Simulation summary

At the HSE level, interstitial H in amorphous In-Hf-Zn-O with an In:Hf:Zn atomic ratio of 3:1:2 (145-atom sample no. 5) (remark: a learned potential made the glass; the activation energy is too high, to judge by measurements on In-Ga-Zn oxides) shows an E_m (long-range, from the deepest site), q = +1 of 1.28 eV.

At the HSE06 (relaxed in HSE06) level, interstitial H in amorphous In-Sn-Zn-O with an In:Sn:Zn atomic ratio of 1:1:1 (150-atom sample no. 1) (remark: a learned potential made the glass; the activation energy is too high, to judge by measurements on In-Ga-Zn oxides) shows an E_m (long-range, from the deepest site), q = +1 of 1.61 eV.

At the DD-PBE0 level, interstitial hydrogen in amorphous indium tin oxide (In:Sn = 5:1) (155-atom sample no. 5) (remark: a learned potential made the glass; the activation energy is too high, to judge by measurements on In-Ga-Zn oxides) shows an E_m (long-range, from the deepest site), q = +1 of 1.40 eV.

According to DD-PBE0, interstitial H in amorphous In-Ga-Mg-O with an In:Ga:Mg atomic ratio of 1:1:1 (154-atom sample no. 6) (remark: a learned potential made the glass; the activation energy is too high, to judge by measurements on In-Ga-Zn oxides) has an E_m (long-range, from the deepest site), q = +1 of 1.32 eV.

According to DD-PBE0, O vacancy in amorphous In–Ga–Zn–O with a cation ratio In:Ga:Zn of 1:1:2 (162-atom sample no. 4) (remark: a learned potential made the glass; not checked against measurements; corrected for the glass's own relaxation) has an E_m (long-range, from the deepest site), q = +2 of 1.25 eV.

At the r²SCAN level, interstitial H in amorphous In-Ga-Zn oxide (In:Ga:Zn = 1:2:1) (171-atom sample no. 6) (remark: a learned potential made the glass; the activation energy is too high, to judge by measurements) shows an E_m (long-range, from the deepest site), q = +1 of 0.95 eV.

At the DD-PBE0 level, interstitial H in amorphous In-Hf oxide (In:Hf = 5:1) (155-atom sample no. 3) (remark: a learned potential made the glass; the activation energy is too high, to judge by measurements on In-Ga-Zn oxides) shows an E_m (long-range, from the deepest site), q = +1 of 1.26 eV.

At the r²SCAN level, interstitial H in amorphous In-Si-Zn-O with an In:Si:Zn atomic ratio of 3:1:2 (145-atom sample no. 5) (remark: a learned potential made the glass; the activation energy is too high, to judge by measurements on In-Ga-Zn oxides) shows an E_m (long-range, from the deepest site), q = +1 of 1.29 eV.

According to HISS, interstitial H in amorphous In2O3 (in cells of 150 atoms) (150-atom sample no. 6) (remark: a learned potential made the glass; the activation energy is too high, to judge by measurements on In-Ga-Zn oxides) has an E_m (long-range, from the deepest site), q = +1 of 1.52 eV.